Simulation summary

AgSe5 (Cc); r2SCAN+rVV10; per-atom electron population of the occupied Ag(4d) states: 9.7; barycentre of the filled part of the Ag 4d band referenced to the Fermi energy: -4.13 eV; per-atom electron population of the occupied Se(4p) states: 4.2; barycentre of the filled part of the Se 4p band referenced to the Fermi energy: -3.21 eV
InVF4 (C2/c); r2SCAN+U; per-atom electron population of the occupied F(2p) states: 5.6; centroid of the occupied F 2p PDOS (E_VBM = 0): -5.52 eV
Ba2CdS2I2 (I4/mmm); r2SCAN+rVV10; per-atom electron population of the occupied Ba(5p) states: 6.0; centroid of the occupied Ba 5p PDOS (E_VBM = 0): -13.76 eV; per-atom electron population of the occupied Cd(4d) states: 10; centroid of the occupied Cd 4d PDOS (E_VBM = 0): -8.93 eV; per-atom electron population of the occupied S(3p) states: 5.4; centroid of the occupied S 3p PDOS (E_VBM = 0): -2.69 eV
SrZn3Sn3 (R-3m); DFT-r2SCAN; per-atom electron population of the occupied Zn(3d) states: 10; barycentre of the filled part of the Zn 3d band referenced to the Fermi energy: -7.59 eV; per-atom electron population of the occupied Sn(5s) states: 1.7; barycentre of the filled part of the Sn 5s band referenced to the Fermi energy: -6.95 eV; per-atom electron population of the occupied Sn(5p) states: 3.2; barycentre of the filled part of the Sn 5p band referenced to the Fermi energy: -2.48 eV
NaFeW2O8 (P2/c); r2SCAN+U; per-atom electron population of the occupied Fe(3d) states: 5.6; centroid of the occupied Fe 3d PDOS (E_VBM = 0): -5.62 eV; per-atom electron population of the occupied W(5d) states: 3.0; centroid of the occupied W 5d PDOS (E_VBM = 0): -4.03 eV; per-atom electron population of the occupied O(2p) states: 4.9; centroid of the occupied O 2p PDOS (E_VBM = 0): -2.48 eV
Ac2AgNiO6 (P2_1/c); r2SCAN+U; per-atom electron population of the occupied Ag(4d) states: 9.1; barycentre of the filled part of the Ag 4d band referenced to the Fermi energy: -4.50 eV; per-atom electron population of the occupied Ni(3d) states: 8.1; barycentre of the filled part of the Ni 3d band referenced to the Fermi energy: -3.30 eV; per-atom electron population of the occupied Ac(6d) states: 1.0; barycentre of the filled part of the Ac 6d band referenced to the Fermi energy: -3.09 eV
HfZnGaAl (Pmmm); DFT-r2SCAN; per-atom electron population of the occupied Ga(4p) states: 2.5; barycentre of the filled part of the Ga 4p band referenced to the Fermi energy: -3.94 eV; per-atom electron population of the occupied Al(3p) states: 2.3; barycentre of the filled part of the Al 3p band referenced to the Fermi energy: -4.11 eV
Y2Pt4Ge3Si (P-4m2); DFT-r2SCAN; per-atom electron population of the occupied Ge(4p) states: 2.9; barycentre of the filled part of the Ge 4p band referenced to the Fermi energy: -4.26 eV; per-atom electron population of the occupied Si(3p) states: 2.9; barycentre of the filled part of the Si 3p band referenced to the Fermi energy: -4.32 eV
CaPd4Si12 (Im-3); DFT-r2SCAN; per-atom electron population of the occupied Pd(4d) states: 9.2; barycentre of the filled part of the Pd 4d band referenced to the Fermi energy: -4.26 eV; per-atom electron population of the occupied Si(3p) states: 2.7; barycentre of the filled part of the Si 3p band referenced to the Fermi energy: -3.33 eV
Ni9RuGa2 (P4/mmm); DFT-r2SCAN; per-atom electron population of the occupied Ga(4p) states: 2.6; barycentre of the filled part of the Ga 4p band referenced to the Fermi energy: -4.41 eV
Eu3(BH4)3(BO3) (Cmc2_1); DFT-r2SCAN; per-atom electron population of the occupied Eu(5d) states: 0.9; centroid of the occupied Eu 5d PDOS (E_VBM = 0): -6.86 eV; per-atom electron population of the occupied Eu(4f) states: 7.0; centroid of the occupied Eu 4f PDOS (E_VBM = 0): -0.24 eV; per-atom electron population of the occupied H(1s) states: 1.0; centroid of the occupied H 1s PDOS (E_VBM = 0): -7.25 eV
La2Zn2In3 (Cmcm); DFT-r2SCAN; per-atom electron population of the occupied In(5s) states: 1.2; barycentre of the filled part of the In 5s band referenced to the Fermi energy: -5.68 eV; per-atom electron population of the occupied In(5p) states: 2.5; barycentre of the filled part of the In 5p band referenced to the Fermi energy: -1.95 eV
CdVO3Cl (Pnma); DFT-r2SCAN; per-atom electron population of the occupied Cl(3p) states: 5.7; centroid of the occupied Cl 3p PDOS (E_VBM = 0): -1.23 eV
BiMnO3 (Pnma); r2SCAN+U; per-atom electron population of the occupied O(2p) states: 5.0; centroid of the occupied O 2p PDOS (E_VBM = 0): -3.71 eV
K3Y2BiS6 (C2/m); r2SCAN+rVV10; per-atom electron population of the occupied K(3p) states: 6.0; centroid of the occupied K 3p PDOS (E_VBM = 0): -12.86 eV; per-atom electron population of the occupied Y(4d) states: 1.7; per-atom electron population of the occupied Bi(6s) states: 2.0; centroid of the occupied Bi 6s PDOS (E_VBM = 0): -9.30 eV; per-atom electron population of the occupied Bi(6p) states: 2.1
PaCrAl (C2/m); DFT-r2SCAN; per-atom electron population of the occupied Al(3p) states: 1.9; barycentre of the filled part of the Al 3p band referenced to the Fermi energy: -2.32 eV